DFT results

We ran r2SCAN+rVV10 on a rocksalt-structured MgO/CaO superlattice with (111) interfaces (3 and 1 cation planes in turn, stress-free) (remark: not checked against measurements) and found that its energy relative to 0.75 rock-salt MgO + 0.25 rock-salt CaO is 149.6 meV per formula unit.